Computed values

| Crystal | System | Functional | Remark | Result |
|---|---|---|---|---|
| interstitial boron impurity just beneath the (100) face of copper | 1.7 boron atoms per nm², in the most stable of the sites lying 2.15 to 4.3 Å under the surface | BEEF-vdW on rescaled rev-vdW-DF2 geometries | the same calculation in rev-vdW-DF2 missed its lab check on pure metals | energy of absorption per B atom from BH3 gas with release of 3/2 H2 gas (negative if exothermic) 0.66 eV; energy with respect to surface-adsorbed B 0.42 eV |
| interstitial O beneath the Si-terminated (10-11) surface of hexagonal MoSi2 | 1.4 oxygen atoms per nm², in the most stable of the sites lying 2.15 to 4.3 Å under the surface | BEEF-vdW on rescaled rev-vdW-DF2 geometries | the same calculation in rev-vdW-DF2 missed its lab check on pure metals | E_abs(O) relative to gas-phase H2O minus H2 (negative = energetically favorable) 2.53 eV; energy with respect to surface-adsorbed O 3.54 eV |